[r2SCAN] rhombohedral AuSiP (space group No. 160): refractive indices for light polarised (across c) = 3.429, refractive indices for light polarised (along c) = 3.594
[r2SCAN] BaSrTi2O6 (space group I4mm): band edge's slope at 300 K (conduction edge at a fixed lattice) = 0.35 meV/K, band edge's zero point shift (conduction edge at a fixed lattice) = -125 meV, band edge's shift at 300 K (conduction edge at a fixed lattice) = -34 meV